Crystal, Symmetry, Theory, ε_2^inter(0.5 eV), ε_2^inter(0.75 eV), ε_2^inter(1 eV), ε_2^inter(1.25 eV), ε_2^inter(1.5 eV), ε_2^inter(2 eV)
LiZnGe, P-6m2, DFT-r2SCAN, 18, 21, 11, 6.8, 7.1, 28
Ti2TaIr3, Pmma, DFT-r2SCAN, 64, 36, 35, 29, 29, 27